First-principles data

## clean silicon (001) surface with a 2×1 reconstruction, reaction NH3(g) → NH2* + H* (dissociative adsorption; NH2 goes to the Si atom and H to the Ge atom) at neighbouring atoms of two dimers in one row (bare Si and bare Ge), 2.36 nm² supercell
r²SCAN+rVV10 results
remark: a state with two lone dangling bonds may have a lower, spin-polarized form
zero-point vibrational energy (ZPVE) correction to the reaction energy of the product relative to the separated reactants: -0.02 eV

## otherwise H-terminated Si(001)-(2×1) with nonrebonded SB steps, reaction GaCl3(g) → GaCl2* + Cl* (dissociative adsorption) at two neighbouring atoms of a step's edge (bare Si and bare Si), 4.73 nm² supercell
r²SCAN+rVV10 results
zero-point vibrational energy (ZPVE) correction to the reaction energy of the product relative to the separated reactants: 0.04 eV

## α-cristobalite SiO₂(101) with 4.9 single Si-OH groups per nm², reaction O-Hf(OEt)3* → O-HfH(OEt)2* + MeCH=O (β-hydride elimination; following O-H* + Hf(OEt)4 → O-Hf(OEt)3* + EtOH; the grafted Hf is bonded to one O and one OH of the surface), 1.63 nm² supercell
r²SCAN+rVV10 results
zero-point vibrational energy (ZPVE) correction to the reaction energy for forming the separated products: -0.22 eV

## Ru(0001) with 1.0 F/nm² on the terrace, etch step *Ru + *F → RuF(g) (the Ru is an adatom, and takes F from the terrace), 1.01 nm² supercell
r²SCAN+rVV10 results
remark: the open-shell product is less sure
zero-point energy correction to the reaction energy, products separated: -0.04 eV

## fluorinated α-Al₂O₃(0001) with 15.3×10¹⁴ F/cm², ligand transfer F* + SiHCl(CH3)2 → Cl* + SiHF(CH3)2, which hands Cl to a top Al atom (originally bonded to 3 O and 3 F), 1.37 nm² supercell
r²SCAN+rVV10 results
remark: a surface atom is also pulled from its site; the product has a lower form
zero-point energy correction to the reaction energy, from separated reactants to separated products: -0.02 eV